Compound & Case & Method & Remark & Lowest segregation energy E_seg,min with respect to the most stable solute site in bulk Mo (negative if bound) [eV] \\
\hline
bcc-Mo Σ11[1-10](113) STGB with N impurities & 1.01 at/nm² of solute & DFT (r2SCAN) & this method missed its lab check & -2.53 \\